DFT results

DFT (r2SCAN) predicts that a (100) film of InGaAs2 (about 12 Å thick ({11-20} on the underlying hexagonal axes)) has an electron affinity χ of 3.93 eV. PBE+D3(BJ) predicts that SnTiS4 in #10 has an electronic DOS in a window of about ±0.4 eV centered on the Fermi energy of 0.199 states/eV per atom.